Simulation summary

| crystal | system | functional | remark | ground-state IAO charge of Si [e] |
|---|---|---|---|---|
| SiO₂/Si(110) stack | Si atom (bonded to 1 H at 1.55 Å, 1 O at 1.73 Å and 3 Si at 2.41 to 2.46 Å; bonded to the added H; 0.6 Å into the Si from the interface) at interstitial H (charge -1; 0.3 Å into the Si from the interface) in a stack | HSE06 | one small model of the interface | 0.47 |
| SiO₂ film on (11̄00)-oriented 4H-SiC | Si atom (bonded to 3 C at 1.87 to 1.99 Å; 1.9 Å from the defect's centre; 1.8 Å into the 4H-SiC from the interface) at a C vacancy (charge 0; 3.7 Å into the 4H-SiC from the interface) in a stack | HSE06 | one small model of the interface | 0.69 |